Crystal & Space group & Case & Method & Remark & Result \\
\hline
orthorhombic In$_{4}$NiCa & Cmcm & - & r2SCAN meta-GGA & not checked against measurements & ρλ along the a axis at constant λ 12.3 ×10⁻¹⁶ Ω m²; product of bulk resistivity and electron mean free path for current along b, with constant mean free path 21.8 ×10⁻¹⁶ Ω m²; ρ₀λ product along c (constant mean free path approximation) 16.9 ×10⁻¹⁶ Ω m²; directionally averaged resistivity–mean free path product, constant-λ approximation 16.1 ×10⁻¹⁶ Ω m² \\
tetragonal Pt$_{2}$YSi$_{2}$ & I4/mmm & - & HSE06 hybrid DFT & not checked against measurements; the lattice has imaginary phonons at 295 K in one or more functionals & ρλ along the a axis at constant λ 13.1 ×10⁻¹⁶ Ω m²; ρ₀λ product along c (constant mean free path approximation) 8.83 ×10⁻¹⁶ Ω m²; directionally averaged resistivity–mean free path product, constant-λ approximation 11.3 ×10⁻¹⁶ Ω m² \\
orthorhombic PdLuGe & Imm2 & r2SCAN-optimized geometry with lattice parameters a < c < b & HSE06 hybrid DFT & - & ρλ along the a axis at constant λ 16.0 ×10⁻¹⁶ Ω m²; product of bulk resistivity and electron mean free path for current along b, with constant mean free path 47.9 ×10⁻¹⁶ Ω m²; ρ₀λ product along c (constant mean free path approximation) 37.9 ×10⁻¹⁶ Ω m²; product of bulk resistivity and electron mean free path ρ$_{0λ}$ (constant λ, conductivity averaged over directions) 27.3 ×10⁻¹⁶ Ω m² \\
tetragonal Cu$_{4}$La$_{5}$As$_{4}$O$_{4}$Cl$_{2}$ & I4/mmm & after r2SCAN structural relaxation & r2SCAN + spin-orbit coupling & - & ρλ along the a axis at constant λ 38.8 ×10⁻¹⁶ Ω m²; ρ₀λ product along c (constant mean free path approximation) 1.94e+06 ×10⁻¹⁶ Ω m²; product of bulk resistivity and electron mean free path ρ$_{0λ}$ (constant λ, conductivity averaged over directions) 58.2 ×10⁻¹⁶ Ω m² \\